DFT results

We ran DFT-PBEsol on NiNb2Si2 (Immm) and found that its volume is 14.0 Å³ per atom.
We ran DFT-r2SCAN on Mg2ZnO3 (P-6m2) and found that its formation energy is -2.52 eV per atom.
We ran r2SCAN+D3(BJ)-ATM on Sn2Ir3Ti3Li3Si (Imm2) (remark: doubtful) and found that its mean electron effective mass is 0.91 electron masses.
When TiCd2Se2S2 (Fmm2) is calculated with PBEsol+DMFT, the largest lasting moment of a d shell in the paramagnet is 0.000 μB and the largest instantaneous moment of a d shell is 1.471 μB.
We ran r2SCAN+SOC on PtRh2Ir (I4/mmm) and found that its formation energy is -0.02 eV per atom.
We ran DFT-HSE06 on RbIBr2 (R-3m) and found that its calculated smallest direct gap is 3.242 eV.
When ZnIn2Zr (I4/mmm) is calculated with SCAN+rVV10, the volume is 20.2 Å³ per atom.
We ran PBEsol+DMFT on NiAu2Zn (Pmmm) and found that its largest lasting moment of a d shell in the paramagnet is 0.254 μB, its largest instantaneous moment of a d shell is 0.974 μB and its mass enhancement of the quasiparticles is 1.747.
We ran r2SCAN+D3(BJ) on MgOCl (C2/m) and found that its lowest optical phonon at the zone centre (negative if imaginary) is -158.4 cm⁻¹.
We ran HISS on Ti3AuN (Pm-3m) (+1% biaxial strain in the (001) plane) and found that its calculated band gap is 0.00 eV.
When V2SiO5 (I41/amd) (-1.5% uniaxial strain along [001]) is calculated with MACE-MPA-0 (machine-learned potential) (remark: without LO-TO splitting), the highest zone-center phonon frequency is 897 cm⁻¹.
We ran DFT-PBEsol on Ag2Y2TeSe3 (Cm) and found that its mean electron effective mass is 0.35 electron masses.
We ran vdW-DF-C09 on chalcopyrite AgAlS2 (I-42d) (+2% uniaxial strain along [001]) and found that its energy relative to the unstrained cell is 0.663 meV/atom and its uniaxial stress, positive in tension is 0.523 GPa.
We ran DFT-PBEsol on MgLiNaSe2 (P3m1) and found that its formation energy is -1.21 eV per atom.
When AgPtZrMg (F-43m) is calculated with PET-OMAD-S (machine-learned potential), the bulk modulus is 126 GPa.
We ran DFT-PBEsol on ZnMg5O6 (P31m) and found that its volume is 11.9 Å³ per atom.